First-principles data

At the DFT (r2SCAN) level, YAgGa2Al (I-4m2) shows an average Bader volume per Y atom of 16.9 Å3, an average Bader volume per Ag atom of 21.7 Å3, an average Bader volume per Ga atom of 22.5 Å3 and an average Bader volume per Al atom of 11.2 Å3.

At the DFT (r2SCAN) level, Cu3Se8 (R-3) shows an average Bader volume per Cu atom of 12.1 Å3 and an average Bader volume per Se atom of 23.8 Å3.

At the DFT (r2SCAN) level, BaSrZrNbO6 (F-43m) shows an average Bader volume per Ba atom of 21.7 Å3, an average Bader volume per Sr atom of 17.4 Å3, an average Bader volume per Zr atom of 10.1 Å3, an average Bader volume per Nb atom of 9.5 Å3 and an average Bader volume per O atom of 13.6 Å3.

According to DFT (r2SCAN), SrMg2 (Fd-3m) has an average Bader volume per Sr atom of 24.7 Å3 and an average Bader volume per Mg atom of 34.8 Å3.

At the r2SCAN+rVV10 level, La2PTe (R3m) shows an average Bader volume per La atom of 24.1 Å3, an average Bader volume per P atom of 32.4 Å3 and an average Bader volume per Te atom of 42.2 Å3.

According to DFT (r2SCAN), Ba2Pt6ZnB (R-3m) has an average Bader volume per Ba atom of 23.4 Å3, an average Bader volume per Pt atom of 21.4 Å3, an average Bader volume per Zn atom of 13.6 Å3 and an average Bader volume per B atom of 6.1 Å3.

According to r2SCAN+rVV10, In3Sn2Bi2 (Immm) has an average Bader volume per In atom of 26.5 Å3, an average Bader volume per Sn atom of 28.3 Å3 and an average Bader volume per Bi atom of 31.4 Å3.

According to r2SCAN+U, YCr2O6 (P-31m) has an average Bader volume per Y atom of 12.7 Å3, an average Bader volume per Cr atom of 6.4 Å3 and an average Bader volume per O atom of 12.7 Å3.

According to r2SCAN+rVV10, BaBiCuTe3 (P21/m) has an average Bader volume per Ba atom of 28.6 Å3, an average Bader volume per Bi atom of 25.6 Å3, an average Bader volume per Cu atom of 15.7 Å3 and an average Bader volume per Te atom of 42.4 Å3.

At the DFT (r2SCAN) level, CaRh4P2 (P42/mnm) shows an average Bader volume per Ca atom of 12.1 Å3, an average Bader volume per Rh atom of 15.9 Å3 and an average Bader volume per P atom of 14.7 Å3.

At the r2SCAN+rVV10 level, C38H20N4O2 (P-1) shows an average Bader volume per C atom of 9.7 Å3, an average Bader volume per H atom of 6.5 Å3, an average Bader volume per O atom of 13.3 Å3 and an average Bader volume per N atom of 22.5 Å3.

According to r2SCAN+rVV10, C15H12ClN3O5 (P21) has an average Bader volume per C atom of 9.4 Å3, an average Bader volume per H atom of 5.6 Å3, an average Bader volume per O atom of 15.8 Å3, an average Bader volume per N atom of 10.0 Å3 and an average Bader volume per Cl atom of 31.1 Å3.

At the DFT (r2SCAN) level, NbV5Sb2 (P-4m2) shows an average Bader volume per Nb atom of 16.1 Å3, an average Bader volume per V atom of 12.4 Å3 and an average Bader volume per Sb atom of 22.7 Å3.

According to DFT (r2SCAN), Ca3Pt4Ga2 (C2/m) has an average Bader volume per Ca atom of 14.0 Å3, an average Bader volume per Pt atom of 27.8 Å3 and an average Bader volume per Ga atom of 17.7 Å3.

At the DFT (r2SCAN) level, Ba2Au3Ga4Sb (P-4m2) shows an average Bader volume per Ba atom of 25.9 Å3, an average Bader volume per Au atom of 27.8 Å3, an average Bader volume per Ga atom of 18.2 Å3 and an average Bader volume per Sb atom of 28.6 Å3.

At the DFT (r2SCAN) level, Pd12In3Ga (P4/mmm) shows an average Bader volume per Pd atom of 16.2 Å3, an average Bader volume per In atom of 14.6 Å3 and an average Bader volume per Ga atom of 11.9 Å3.

According to r2SCAN+U+rVV10, Cs2Tl2MnCl6 (C2/m) has an average Bader volume per Cs atom of 37.3 Å3, an average Bader volume per Tl atom of 33.3 Å3, an average Bader volume per Mn atom of 11.6 Å3 and an average Bader volume per Cl atom of 32.4 Å3.

According to DFT (r2SCAN), Mn7Ru6 (C2) has an average Bader volume per Mn atom of 10.6 Å3 and an average Bader volume per Ru atom of 16.3 Å3.

At the r2SCAN+rVV10 level, C26H20N2O8 (P-1) shows an average Bader volume per C atom of 9.5 Å3, an average Bader volume per H atom of 5.2 Å3, an average Bader volume per O atom of 17.2 Å3 and an average Bader volume per N atom of 13.9 Å3.

At the r2SCAN+rVV10 level, TlTaI6 (C2/c) shows an average Bader volume per Tl atom of 30.5 Å3, an average Bader volume per Ta atom of 14.3 Å3 and an average Bader volume per I atom of 44.9 Å3.

According to DFT (r2SCAN), V3PtC (Pm-3m) has an average Bader volume per V atom of 9.4 Å3, an average Bader volume per Pt atom of 23.6 Å3 and an average Bader volume per C atom of 10.5 Å3.

According to DFT (r2SCAN), Th6Mn23-type Yb6Fe23 has an average Bader volume per Yb atom of 16.5 Å3 and an average Bader volume per Fe atom of 14.5 Å3.

At the r2SCAN+U level, KBaMnO4 (Pnma) shows an average Bader volume per K atom of 19.3 Å3, an average Bader volume per Ba atom of 23.4 Å3, an average Bader volume per Mn atom of 7.6 Å3 and an average Bader volume per O atom of 16.4 Å3.

According to DFT (r2SCAN), Zr3Pd2Zn (P4mm) has an average Bader volume per Zr atom of 16.9 Å3, an average Bader volume per Pd atom of 21.8 Å3 and an average Bader volume per Zn atom of 15.8 Å3.